{"formula": "gaseous [In(NCO)3]2", "xc": "PBE0-D3(BJ)", "shortest In-N bond in the coordination sphere of the central atom [Å]": 2.006, "upper end of the range of central In to ligand N distances [Å]": 2.191, "IAO net atomic charge on the central indium atom [e]": 1.32, "central-atom In charge from Bader charge analysis [e]": 1.87, "separation of the two central atoms [Å]": 3.361}
{"formula": "gaseous In(iPr-amd)3", "case": "iPr-amd: N,N'-diisopropylacetamidinato", "xc": "PBE0-D3(BJ)", "shortest In-N bond in the coordination sphere of the central atom [Å]": 2.241, "upper end of the range of central In to ligand N distances [Å]": 2.269, "IAO net atomic charge on the central indium atom [e]": 1.01, "central-atom In charge from Bader charge analysis [e]": 1.81}
{"formula": "GaN", "sg": "P63mc", "case": "ordered alloy with In on 1 of 2 Ga sites, wurtzite structure, neutral GaInN2 cell of symmetry P3m1, In fills whole (0001) planes, in tension along [0001], other stresses relaxed", "xc": "DFT-r2SCAN", "shortest interatomic distance d(In–N) at the highest stress for pairs that were neighbours before straining [Å]": 2.14, "maximum In–N bond length at peak stress (bonds as defined in the unstrained crystal) [Å]": 2.54, "shortest interatomic distance d(Ga–N) at the highest stress for pairs that were neighbours before straining [Å]": 2.02, "maximum Ga–N bond length at peak stress (bonds as defined in the unstrained crystal) [Å]": 2.15}
{"formula": "gaseous In(NCO)3⁺", "case": "doublet, cation of: tris(isocyanato)indium", "xc": "ωB97X-D3(BJ)", "length of the shortest bond between central In and ligand N [Å]": 1.938, "longest center-to-ligand In–N distance [Å]": 2.261, "smallest nitrogen–indium–nitrogen angle [deg]": 96, "largest N–In–N bond angle [deg]": 167}
{"formula": "gaseous In(iPr-fmd)2", "case": "name: bis(N,N'-diisopropylformamidinato)indium", "xc": "ωB97X-D3(BJ)", "length of the shortest bond between central In and ligand N [Å]": 2.210, "longest center-to-ligand In–N distance [Å]": 2.346, "smallest nitrogen–indium–nitrogen angle [deg]": 59, "largest N–In–N bond angle [deg]": 150}